## fergusonite yttrium niobate (space group C2/c), Br incorporated on the O sublattice (4-fold site), 1 of 16 replaced
DFT-r2SCAN results
substitutional energy: 5.65 eV